Crystal, Symmetry, System, Functional, "Near-Fermi-level density of states (DOS, window half-width ≈ 0.2 eV) [states/eV per atom]", Mean carrier speed at the Fermi energy [10⁵ m/s]
TiPd2Cu, I4/mmm, on the lattice of HfPd2Cu, r2SCAN+SOC, 0.503, 3.960